Calculated properties

Formula; System; Method; Remark; Mean length of the stretching bonds [Å]; Cartesian force constant between the bond's two atoms (along the bond) [eV/Å²]
alpha-cristobalite SiO₂ (101) surface carrying 4.9 × 10¹⁴ single silanols/cm²; "band of the antisymmetric C-H stretch of CH3 bonded to N (the 3rd highest in wavenumber of 3 such; one mode per cell) at the reacting site after the step Hf-O-H* + SiH(NMe2)3 → Hf-O-SiH(NMe2)2* + HNMe2 (earlier: HfCl4 binds at O-H and loses Cl as HCl, then H2O replaces the grafted group's Cl with OH, releasing HCl (three times)), 1.6 nm² cell"; r2SCAN+rVV10; the product may have lower forms; 1.098; 28.3